When cubic La4AuTe3 [Pm-3m, cubic] is calculated with DFT (r2SCAN) (remark: with spin-orbit coupling), the formation energy ΔEcp relative to the most competing phases is 51 meV/atom.
We ran DFT (r2SCAN) on Ac2Hg2Sn3 [Cmmm] (remark: with spin-orbit coupling) and found that its formation energy ΔEcp relative to the most competing phases is 117 meV/atom.
When rhombohedral Sr3Sc4O9 [R3, rhombohedral] is calculated with DFT (r2SCAN), the formation energy ΔEcp relative to the most competing phases is 27 meV/atom and the cohesive energy per atom is 6.48 eV per atom.
We ran r²SCAN+rVV10 on orthorhombic Pd6SnBi2 [Pnma, orthorhombic] (remark: with spin-orbit coupling) and found that its formation energy ΔEcp relative to the most competing phases is 75 meV/atom.
When hexagonal Re2N [P6_3/mmc, hexagonal] is calculated with rev-vdW-DF2 (remark: with spin-orbit coupling), the formation energy ΔEcp relative to the most competing phases is 42 meV/atom.
When monoclinic Hg2Zn2Te3Se [C2, monoclinic] is calculated with r²SCAN+rVV10 (remark: with spin-orbit coupling), the formation energy ΔEcp relative to the most competing phases is 41 meV/atom.
When orthorhombic Ti3Sn7O20 [Cmmm, orthorhombic] is calculated with DFT (r2SCAN), the formation energy ΔEcp relative to the most competing phases is 22 meV/atom and the cohesive energy per atom is 5.41 eV per atom.